HSE predicts that Mg on Si's site next to P on C's site in 4H-SiC (P63mc) (on the quasi-cubic site of C and the quasi-cubic site of Si, net spin 3 μB at charge +2 and 2 μB at charge +1) (remark: the spin is unsure) has a mass-weighted displacement ΔQ between charge states +2 and +1 of 0.90 amu^½ Å and a peak atomic displacement for the +2/+1 charge-state pair of 0.07 Å.